Computed values

formula  space group  case  theory  result
L12 TiCo3  No. 221  (001) biaxial strain, ε = -0.75%  LDA (VWN)  DOS near E_F (about ±0.2 eV) 1.518 states/eV per atom; average band velocity magnitude at E_F 2.220 10⁵ m/s; highest spin magnetic moment among all atomic sites 0.000 μB
CsCl-type ruthenium monoaluminide  -  (110) biaxial strain, ε = -1%  rSCAN  DOS near E_F (about ±0.2 eV) 0.749 states/eV per atom; average band velocity magnitude at E_F 5.839 10⁵ m/s